{"compound": "non-crystalline Na2Si2O5", "system": "one triplet O2 molecule, at one cell's bottleneck, in a ring of 1 Na, 5 Si and 6 O atoms, centred 1.99 Å from the nearest atom of the undisturbed glass, closest contact O to Na 2.40 Å, at the transition state", "method": "r²SCAN+rVV10", "remark": "a learned potential made the glass; bonds of the glass change; the search can miss sites where the gas takes an electron or reacts", "highest harmonic vibrational wavenumber of the guest in the rigid glass [cm-1]": 1510, "harmonic vibrational frequency of the guest's 2nd highest mode with the glass atoms frozen [cm-1]": 270, "rigid-host harmonic frequency ω of guest mode 3 (in descending order of frequency) [cm-1]": 260, "4th highest harmonic frequency of the guest (host atoms fixed) [cm-1]": 210, "5th highest harmonic frequency of the guest (host atoms fixed) [cm-1]": 180}